Calculated properties

| formula | space group | system | method | density of states N(E) averaged over approximately EF ± 0.4 eV [states/eV per atom] |
|---|---|---|---|---|
| Nb2Mo2S3Se5 | Cm | P substituting for Se (site 1 of 5), 1 in 15 | r2SCAN+rVV10 | 0.407 |